Computed values

When the elementary step SiH3Cl(ads) → SiH3(ads) + Cl(ads) on PF3-precovered (2.9 nm⁻²) δ-Ni2Si(100) with Ni termination, indexed in the b < a < c setting (slab area 1.05 × 10⁻¹⁴ cm² per cell) is calculated with harmonic transition-state theory on RPBE//rev-vdW-DF2 (remark: an adsorbed state may be short-lived; it may split as it lands; the barrier may be too high, as the path starts above the reactants' lowest state; the layer rearranges into a higher form than its reference, and a lower one may exist), the log10(k1/s⁻¹), forward step, T = 200 °C is 2.5, the log10(k1/s⁻¹), forward step, T = 300 °C is 4.3 and the log10(k1/s⁻¹), forward step, T = 400 °C is 5.5.
We ran DFT-r2SCAN on a Ga atom (with a share of the trapped electrons; neighbours O at 1.84, 1.88 and 1.94 Å; nearest metal In at 2.90 Å; 1.72 Å from the defect) at an O vacancy (charge 0; the missing O was bonded to 3 In and 1 Ga; nearest metals Ga at 1.7 Å, In at 1.9 Å, In at 2.4 Å, In at 2.9 Å and In at 3.5 Å) in amorphous indium gallium zinc oxide with an atomic ratio of In:Ga:Zn = 10:1:1 (remark: not checked against measurements; a learned potential made the glass; with the core hole its sign may differ) and found that its initial-state Ga 1s binding energy relative to the average for gallium in the defect-free film is 0.24 eV and its initial-state chemical shift of the Ga 1s XPS binding energy from the same atom's defect-free value is 0.19 eV.